Calculated properties

r2SCAN meta-GGA predicts that Nb at the Rh/β-Si3N4 coincidence phase boundary, (111) plane of Rh against (0001) plane of β-Si3N4 (solute at its lowest-energy site, one per 1.56 nm², with Si3N4 strained 2% and 2% to fit a 25:3 surface-cell match at 30° rotation) (remark: an idealized interface, with no sites tried inside the Si3N4) has a d_min(Nb-N) at the Nb solute of 2.04 Å, a d_min(Nb-Rh) at the Nb solute of 2.63 Å, a net Bader charge of the Nb solute of 1.68 e, a Hirshfeld magnetic moment of the Nb solute of 0.00 μ_B and a Voronoi cell volume of the Nb solute of 14.4 Å^3.